The band of the bend of OH bonded to two Hf (the highest in wavenumber of 3 such; one mode per cell) at the reacting site after the step O-H* + HfCl4 → O-HfCl3* + HCl on hydroxylated monoclinic HfO2(-111) with terminal and bridging OH densities of 2.3 and 2.3 nm⁻² respectively (supercell cross-section 1.3 nm²) was studied in r2SCAN+rVV10 (remark: such values missed their lab check in r2SCAN+rVV10; the product may have lower forms), where its harmonic vibrational wavenumber ν̃ equals 1093 cm⁻¹ and its harmonic wavenumber ν̃ of the deuterated analogue (D instead of H) equals 792 cm⁻¹. Within RPBE//rev-vdW-DF2, the reaction Zr(N(CH3)2)4(g) + 2/3 Si3H8(g) → ZrSi2(s) + 4 CH3NCH2(g) + 14/3 H2(g) (remark: this method missed its lab check, putting depositions too far uphill) is found to have an electronic reaction energy ΔE_r of 3.62 eV, a ΔG_rxn (200 °C, each gas at 1 bar) of -1.30 eV, a ΔG_rxn (300 °C, each gas at 1 bar) of -2.17 eV and a ΔG_rxn (400 °C, each gas at 1 bar) of -3.04 eV. An O atom (bonded to 4 Ga at 1.89 to 2.27 Å) in amorphous indium gallium oxide with an atomic In:Ga ratio of 1:5 (undefected host, quenched structure no. 5) was studied in LAK on r2SCAN geometries (remark: such values missed their lab check; a learned potential made the glass; the sign means little, as η is near 1), where its ¹⁷O C_Q equals 3.34 MHz. An O atom (bonded to 1 In and 2 Ga; 3.27 Å from the defect) at an O vacancy with one H 2.6 Å away (charge -1; as H on metal; the missing O was bonded to 3 In; the metals nearest to the vacant site are In at 1.5 Å, In at 2.0 Å, In at 2.3 Å, Ga at 3.1 Å and Zn at 3.2 Å) in amorphous oxide with a metal composition of In:Ga:Zn = 2:3:1 was studied in r2SCAN meta-GGA (remark: not checked against measurements; a learned potential made the glass; metals trap two of the electrons, and in HSE06 such forms are almost never as stable as charge +1; without the cell's charged background, about 0.2 eV higher per unit of positive charge; with the core hole its sign may differ), where its initial-state contribution to the O 1s binding energy shift from the average over O atoms in the defect-free film equals 0.24 eV and its initial-state O 1s core-level binding energy shift relative to the same atom in the defect-free structure equals 0.07 eV. A Si atom (in a molecule with no bond to the surface; bonded to H and 3 N) of intact adsorbed SiH(NMe2)3 on α-cristobalite SiO2(101) with 2.4 OSiMe3 and 2.4 OH per nm² (coverage 0.61 per nm²) was studied in PBEsol ΔSCF on r2SCAN+rVV10 geometries (remark: its lab check passed, but had no case like this; one of several forms of this termination), where its Si 2p3/2 binding energy (referenced to the vacuum level of the adsorbate-free surface, calibrated to one measured line) equals 105.74 eV and its Si 2p3/2 CLS relative to the substrate component equals -1.85 eV. An O atom (neighbours Ga at 1.84 Å (which has 4 O), Ga at 1.90 Å (4 O), Zn at 2.00 Å (4 O); 2.46 Å from the defect) at an O vacancy with one H 2.4 Å away (charge 0; as H on metal; the missing O was bonded to 1 Ga and 2 Zn; the metals nearest to the vacant site are Zn at 1.6 Å, Ga at 1.8 Å, Ga at 2.7 Å, Zn at 2.9 Å and Zn at 3.4 Å) in amorphous oxide with a metal composition of In:Ga:Zn = 1:3:6 was studied in HSE06 on r2SCAN geometries (remark: a learned potential made the glass; this form is never the stable one in HSE06), where its N_s↑ − N_s↓ in the atom's PAW sphere equals 0.004 electrons and its p-orbital spin population in the atom's PAW sphere equals 0.037 electrons. An O atom (bonded to 2 In and 2 Zn; 3.06 Å from the defect) at an O vacancy (charge +2; the missing O was bonded to 2 In and 1 Zn; nearest metals Zn at 2.2 Å, In at 2.6 Å, In at 2.6 Å, Zn at 2.9 Å and In at 3.1 Å) in amorphous In-Ga-Zn oxide (In:Ga:Zn = 3:1:2) was studied in HSE06 on r2SCAN geometries (remark: such values missed their lab check; a learned potential made the glass), where its ¹⁷O C_Q equals -2.07 MHz. Within HISS, an N dangling bond, backed by two Si, with its N atom replaced by Se, near the Si(001)/Si2N2O interface (depth in a-Si2N2O = 0.4 Å, relative to interface 1) (remark: one site in one model; one charge is only metastable; the same calculation in HSE06 missed its lab check) is found to have a +1/0 trap level above the silicon valence band edge of -0.12 eV. Within DD-PBE0 + transition-state theory with r2SCAN prefactors, O_i in a-In-Zn-O (In:Zn = 1:2) (averaged across sites) (remark: a learned potential made the glass; not checked against measurements; it may sooner change its charge at some sites; a lower hop is often missed) is found to have a log10 of the lowest-barrier hop rate per second, charge -2, spare oxide ion moving on, at 100 °C of 2.4, a log10 of the lowest-barrier hop rate per second, charge -2, spare oxide ion moving on, at 250 °C of 5.5 and a log10 of the lowest-barrier hop rate per second, charge -2, spare oxide ion moving on, at 400 °C of 7.2. Within r2SCAN+rVV10, the etch step (*Si)2(*SiF)SiF + F(g) → (*Si)2SiF2 + *SiF• (F• breaking the Si-Si dimer bond; biaxially strained by +2%) on Si(100)-(2×1) passivated with one F per dimer atom (two per dimer) (1.23 nm^2 surface supercell) (remark: not checked against measurements) is found to have an energy change from the separated reactants to the product of -4.12 eV. Within HSE06 hybrid DFT, a nearest-neighbor Ti_Mg–H_i pair in MgO (charge 0, spin 1/2, about Cs symmetry, nucleus: O with 6 Mg at 2.03 to 2.19 Å and 1 H at 2.04 Å, 3.65 Å from the atom with the most spin) is found to have a ¹⁷O principal hyperfine coupling constant (smallest in magnitude) of 4.96 MHz, a ¹⁷O principal hyperfine coupling constant (middle by magnitude) of 4.97 MHz, a ¹⁷O principal hyperfine coupling constant (largest in magnitude) of 7.53 MHz and a core spin-polarisation contribution to A_iso(¹⁷O) of -0.85 MHz. Within HSE06 hybrid DFT, a nearest-neighbor Al_C–Be_C pair in cubic C [Fd-3m] (charge 0, spin 1/2, about Cs symmetry, nucleus: Al with 6 C at 1.87 to 2.22 Å and 1 Be at 1.94 Å, part of the defect, 1.97 Å from the atom with the most spin) is found to have a spin density integrated over the atom's Voronoi cell of 0.050 electrons, a N_s↑ − N_s↓ in the atom's PAW sphere of -0.007 electrons, a p-orbital spin population in the atom's PAW sphere of 0.027 electrons and a d-orbital spin population in the atom's PAW sphere of 0.032 electrons. Sn substituting for Al at an a-type threading edge dislocation (TED) in hexagonal AlN [P63mc] (Burgers vector 1/3⟨11-20⟩, line along [0001], glide plane (1-100), core structure: 4 ring, one defect per 10.0 Å of line) was studied in r2SCAN meta-GGA, where its shortest bond length of Sn at the dislocation core in the -1 charge state equals 2.09 angstrom, its Löwdin atomic charge of Sn at the dislocation core (defect charge state -1) equals 0.96 e, its distance r from the core center, most stable site, charge state -1 equals 2.4 angstrom and its percentage excess in Voronoi volume, in the pristine core, at its preferred site in charge state -1 equals 12.4 %. Within harmonic transition-state theory on rev-vdW-DF2, the reaction Ru(cymene)(tmm)* → Ru(cyclo[C(C(CH3)2)CHCHC(CH3)CHCH])(tmm)* + H* on Ru(0001) precovered with 7.5 NH per nm² (1.59 nm² cell, cymene: p-cymene, tmm: trimethylenemethane) (remark: this method missed its lab check on clean surfaces' barriers; the layer has a lower arrangement that the search missed; may be too fast, as any rise to the separated fragments isn't counted) is found to have a log10 of the forward rate coefficient in s⁻¹ at 200 °C of 3.4, a log10 of the forward rate coefficient in s⁻¹ at 300 °C of 4.9 and a log10 of the forward rate coefficient in s⁻¹ at 400 °C of 6.0. The reaction AsH2C(CH3)3(g) + CH3* → AsHC(CH3)3* + CH4(g) (exchange with a surface group; the molecule's H atom bonds to the surface group's C atom, and the rest of the molecule stays on the surface) at a surface In atom on otherwise clean InAs(110) (a neighbouring As bears H, 1.57 nm² cell) was studied in ωB97M-V//r2SCAN+rVV10 (remark: not checked against measurements), where its adsorption energy prior to reaction, negative for binding equals -1.09 eV, its reaction energy after desorption of the gaseous product, relative to the separated reactants equals -1.12 eV, its reaction energy excluding product desorption (separated reactants to adsorbed products) equals -1.40 eV and its product desorption energy equals 0.28 eV. Within HSE06 on r2SCAN+rVV10 geometries, monoclinic (P21/c) Hf0.5Zr0.5O2 with Tm on 6.25% of the cation sites and compensating vacancies on 1.56% of the O sites (stress-free, one quasi-random Hf15Zr15Tm2O63 cell) (remark: not checked against measurements; 4f levels left out) is found to have a highest occupied state relative to that of the ferroelectric Pca2_1 phase (anion alignment) of 0.04 eV and a conduction band minimum relative to that of the polar Pca21 phase (aligned at the anions) of 0.34 eV. Within ωB97X-D3(BJ), the gas-phase proton-transfer reaction InF3 + PH3 → In(PH2)F2 + HF is found to have a ΔS‡ (298 K, 1 bar, singlet path, vs. separated reactants) of -144.6 J/(mol K) and a change in zero-point energy on going from the free reactants to the singlet transition state of 0.4 kJ mol⁻¹. A nearest-neighbor Cl_O–Va_O pair in baddeleyite (ZrO2) (charge +2, spin 1/2, on the O site with 3 Zr at a mean 2.09 Å and the O site with 3 Zr at a mean 2.09 Å, about C1 symmetry, nucleus: O with 3 Zr at 2.10 to 2.14 Å, 4.71 Å from the atom with the most spin) was studied in HSE06 hybrid DFT, where its isotropic hyperfine interaction with the oxygen-17 nucleus equals -5.96 MHz, its ¹⁷O anisotropic HFCC A_aniso (A∥ = A_iso + 2A_aniso) equals -3.24 MHz, its nuclear quadrupole coupling constant of ¹⁷O equals 0.82 MHz, its asymmetry parameter of the electric-field-gradient (EFG) tensor equals 0.65, its spin density integrated over the atom's Voronoi cell equals 0.042 electrons and its N_s↑ − N_s↓ in the atom's PAW sphere equals 0.001 electrons. a single antimony atom adsorbed on a suspended GaSe monolayer was studied in HSE06 hybrid DFT (remark: such sites, shapes and spins missed their lab check), where its net spin polarization N_↑ − N_↓ in the +2 charge state equals 1 μ_B, its minimum Sb–Se distance for defect charge +2 equals 2.63 angstrom, its out-of-plane height of Sb above the monolayer's outer atomic plane in the +2 charge state equals 1.80 angstrom, its Bader charge of the Sb atom in charge state +2 equals 0.86 e, its net spin polarization N_↑ − N_↓ in the +1 charge state equals 2 μ_B and its minimum Sb–Se distance for defect charge +1 equals 2.60 angstrom. The Ta_i defect in alpha-Al2O3 [R-3c] (charge +2, spin 1/2, about Ci symmetry, nucleus: Al with 6 O at 1.80 to 2.01 Å, 2.9 Å from the atom with the most spin, mean of 2 alike) was studied in DD-PBE0 on HSE06 geometries (remark: this charge is never the stable one; the isotropic part lacks core polarization), where its isotropic ²⁷Al HFCC equals 8.15 MHz and its axial part b of the aluminum-27 hyperfine interaction (A∥ = A_iso + 2b) equals 0.57 MHz. Within r2SCAN meta-GGA, the Be_Si defect in hafnon (HfSiO4) is found to have a d_NN(Be–O) at q = -1 of 1.61 angstrom, a beryllium displacement from the lattice site in the -1 charge state of 0.12 angstrom, a d_NN(Be–O) at q = -2 of 1.63 angstrom and a beryllium displacement from the lattice site in the -2 charge state of 0.01 angstrom. Within r2SCAN-D4/SMD//B3LYP-D4, Si–O bond cleavage in Si(OSiH3)2F-OSiH3 (a cluster model of SiO2) by OH⁻ in aqueous solution (with 3 extra explicit water molecules and 1 M etchant, via an associative route) (remark: this method missed its lab check; the change with temperature is unreliable) is found to have a log10 k (Eyring, per bond, k in s⁻¹, 80 °C, 1 M etchant) of 5.9. Within rev-vdW-DF2//r2SCAN+rVV10, the etch step (*Ge)SiI3 + I(g) → *Ge• + SiI4(g) (I• breaking the last Si-Ge back bond, from the Si side) on mono-H-terminated Ge(111), one H per top-layer Ge (1.25 nm^2 surface supercell) (remark: not checked against measurements; its electronic state is in doubt) is found to have an E_des of the gaseous product of 0.41 eV. Within RPBE//rev-vdW-DF2, loss of one H atom from adsorbed CH2CCHCCH to the surface, forming CH2CCHCC* and H*, on Al-terminated NiAl(100) is found to have a barrier height from the adsorbed reactant to the transition state of 1.45 eV and an E_TS − E(gas-phase reactant) of -1.90 eV.